DFT results

## zinc-blende ZnO, +3% uniaxial deformation along [111]
MS2 results
strain energy: 5.363 meV/atom
applied uniaxial stress (σ > 0 for tension): 5.048 GPa